Task: estimate the r2SCAN on r2SCAN+rVV10 geometries result for a Cl atom (bonded to Mo, and to 2 Co of the surface) of intact adsorbed MoO2Cl2 on bare (0001)-oriented cobalt surface (at a coverage of 1.19/nm²) (remark: partly dissociated, with a bond stretched by over 18%; at best metastable, as a reacted form is lower).
Answer: ground-state QTAIM charge of Cl -0.55 e, atoms-in-molecules (AIM) charge on Cl with the core vacancy present and its charge counted -0.05 e and adsorbate's uptake of Bader electrons in response to core ionisation (overstates the charge transfer) 0.62

Task: estimate the r2SCAN on r2SCAN+rVV10 geometries result for a Cl atom (bonded to B, and to Al of the surface; Cl-B 1.88 Å, Cl-surface Al 2.59 Å) of intact adsorbed BCl3 on amorphous Al2O3 with a surface fluorine density of 7.2 nm⁻² (at a coverage of 0.90/nm²) (remark: one small patch, and a learned potential made the glass; the surface is metastable, as it has a lower form; partly dissociated, with a bond stretched by over 18%; at best metastable, as a reacted form is lower; a bond of the surface opens).
Answer: ground-state QTAIM charge of Cl -0.71 e, atoms-in-molecules (AIM) charge on Cl with the core vacancy present and its charge counted 0.04 e and adsorbate's uptake of Bader electrons in response to core ionisation (overstates the charge transfer) 0.13